First-principles data

At the HSE06+D3(BJ) level, Hf₂ZrS₂Se₄ in C2/m ((001) biaxial strain, ε = -3%) shows a lowest zone-center optical phonon frequency (negative if imaginary) of 60.23 cm^-1.
According to PET-OMat-S (machine-learned potential), pyrite-type ZnO₂ ((001) biaxial strain, ε = +2%) has a lowest zone-center optical phonon frequency (negative if imaginary) of 114.2 cm^-1.
According to DFT (PBEsol), SrCuAsF in P4/nmm (+2.25% shear deformation between [100] and [001]) has a lowest zone-center optical phonon frequency (negative if imaginary) of 57.32 cm^-1.
According to r2SCAN meta-GGA, LaMgNi₂Ga₂ in P-3m1 (at 6 GPa) has a lowest zone-center optical phonon frequency (negative if imaginary) of 102.7 cm^-1.
According to DFT (PBEsol), Ti2IrNiCu2Al2 in P-4m2 has a lowest zone-center optical phonon frequency (negative if imaginary) of 76.85 cm^-1, a phonon-induced electrical resistivity parallel to the basal plane at room temperature of 68.71 μΩ cm, a ρ_ph(300 K) along c of 53.86 μΩ cm, a total EPC strength λ of 0.551 and an electron MFP at room temperature of 2.440 nm.
According to HSE06 hybrid DFT, CoPd₃Si₈ in Cmmm has a lowest zone-center optical phonon frequency (negative if imaginary) of 33.09 cm^-1.
According to HISS, ZrV4W in F-43m (at 6 GPa) has a lowest zone-center optical phonon frequency (negative if imaginary) of 169.8 cm^-1.
According to DFT (PBEsol), Ti4TaCo3 in P4/mmm has a lowest zone-center optical phonon frequency (negative if imaginary) of 67.96 cm^-1.